First-principles data

The (001) surface of MnP-type NiSi in Pnma (8.3 Å film) was studied in DFT-LDA, where its D(E) averaged from about 0.2 eV below to about 0.2 eV above EF equals 0.434 states/eV per atom.
Within GGA-PBEsol, the (111) surface of fluorite-type CoSi2 in Fm-3m (15.4 Å slab) is found to have a D(E) averaged from about 0.2 eV below to about 0.2 eV above EF of 0.458 states/eV per atom.
Within WC, the (11-20) surface of RuNi in R-3m (9.1 Å slab) is found to have a D(E) averaged from about 0.2 eV below to about 0.2 eV above EF of 1.778 states/eV per atom.
RuCoSi2 in P21 was studied in GGA-PBEsol, where its D(E) averaged from about 0.2 eV below to about 0.2 eV above EF equals 0.567 states/eV per atom, its spin polarization around the Fermi energy equals -13.11 % and its largest on-site spin moment equals 0.591 μ_B.
Within PW91, the (001) surface of rock salt TiN in Fm-3m (16.8 Å slab) is found to have a D(E) averaged from about 0.2 eV below to about 0.2 eV above EF of 0.416 states/eV per atom.
Within GGA-PBE, the (110) surface of HfTaC2 in P4/mmm (11.3 Å slab) is found to have a D(E) averaged from about 0.2 eV below to about 0.2 eV above EF of 0.312 states/eV per atom.
Within GGA-PBE, the (001) surface of Zr2GeSi3 in C2/m (7.4 Å film) is found to have a D(E) averaged from about 0.2 eV below to about 0.2 eV above EF of 0.366 states/eV per atom.
Within DFT-LDA, a (110) film of NaBi (about 14 Å thick ({100} on the underlying cubic axes)) is found to have a D(E) averaged from about 0.2 eV below to about 0.2 eV above EF of 0.453 states/eV per atom.
Within PBE+D3(BJ), a two-dimensional crystal of ScSbSeTe2 in R3m (2 monolayers) (remark: doubtful) is found to have a D(E) averaged from about 0.2 eV below to about 0.2 eV above EF of 0.212 states/eV per atom.
Within DFT-LDA, Heusler ZrCu2Al in Fm-3m is found to have a D(E) averaged from about 0.2 eV below to about 0.2 eV above EF of 0.309 states/eV per atom and a Fermi-surface average of vF of 7.246 10⁵ m/s.
The (010) surface of NiAl3 in C2/m (5.6 Å slab) was studied in WC, where its D(E) averaged from about 0.2 eV below to about 0.2 eV above EF equals 0.594 states/eV per atom.
Within GGA-PBE, FeCoSi4 in R-3m is found to have a D(E) averaged from about 0.2 eV below to about 0.2 eV above EF of 0.598 states/eV per atom.
Within GGA-PBE, the (100) surface of FeCoB2 in Pmn2_1 (9.0 Å slab) is found to have a D(E) averaged from about 0.2 eV below to about 0.2 eV above EF of 0.608 states/eV per atom, a spin polarization around the Fermi energy of -48.02 % and a largest on-site spin moment of 2.004 μ_B.
Within GGA-PBEsol, the (100) surface of Pt3Au2Cu in C2/m (4.2 Å film) (remark: doubtful) is found to have a D(E) averaged from about 0.2 eV below to about 0.2 eV above EF of 0.943 states/eV per atom.
Mg4Ag5Cd in P4/mmm was studied in DFT-LDA, where its D(E) averaged from about 0.2 eV below to about 0.2 eV above EF equals 0.273 states/eV per atom.
tetragonal WSi2 in I4/mmm was studied in GGA-PBEsol, where its D(E) averaged from about 0.2 eV below to about 0.2 eV above EF equals 0.088 states/eV per atom.
The (110) surface of AgCuAl2 in P4mm (4.0 Å slab) was studied in r²SCAN, where its D(E) averaged from about 0.2 eV below to about 0.2 eV above EF equals 0.328 states/eV per atom.
The (100) surface of Hf2CSi in Imm2 (4.6 Å slab) was studied in GGA-PBEsol, where its D(E) averaged from about 0.2 eV below to about 0.2 eV above EF equals 0.761 states/eV per atom.
Within GGA-PBE, the (10-10) surface of MnBi in P6_3/mmc (3.7 Å slab) is found to have a D(E) averaged from about 0.2 eV below to about 0.2 eV above EF of 0.488 states/eV per atom, a spin polarization around the Fermi energy of -43.43 % and a largest on-site spin moment of 3.515 μ_B.
Within GGA-PBEsol, the (001) surface of Ni in Fm-3m (8.7 Å slab) is found to have a D(E) averaged from about 0.2 eV below to about 0.2 eV above EF of 1.692 states/eV per atom, a spin polarization around the Fermi energy of -78.94 % and a largest on-site spin moment of 0.725 μ_B.
Within PBE+D3(BJ), a two-dimensional crystal of NbS2 in P6_3/mmc (5 monolayers) is found to have a D(E) averaged from about 0.2 eV below to about 0.2 eV above EF of 0.853 states/eV per atom.
Within rev-vdW-DF2, a two-dimensional crystal of 1T-TaSe2 in P-3m1 (1 monolayer) is found to have a D(E) averaged from about 0.2 eV below to about 0.2 eV above EF of 0.620 states/eV per atom.
The (100) surface of Si3CGe2 in I-4m2 (5.4 Å slab) was studied in DFT-LDA, where its D(E) averaged from about 0.2 eV below to about 0.2 eV above EF equals 0.432 states/eV per atom.
The (110) surface of alpha-Fe (4.0 Å slab) was studied in BLYP, where its D(E) averaged from about 0.2 eV below to about 0.2 eV above EF equals 1.271 states/eV per atom, its spin polarization around the Fermi energy equals -70.14 % and its largest on-site spin moment equals 2.731 μ_B.